Pd3InSn (C2/m), (100) surface, 9.7 Å film; PBEsol; E$_{vac}$ − E$_F$: 4.36 eV
Y2Sc3 (I4/mmm), (110) surface, 4.8 Å film; r2SCAN; E$_{vac}$ − E$_F$: 2.72 eV
Sc4AsTe3 (I4/mmm), (100) surface, 14.2 Å film; vdW-DF3-opt2; E$_{vac}$ − E$_F$: 3.56 eV
tetragonal CoGaGe (P4/nmm), (100) facet, 7.8 Å thick film; r2SCAN; E$_{vac}$ − E$_F$: 4.87 eV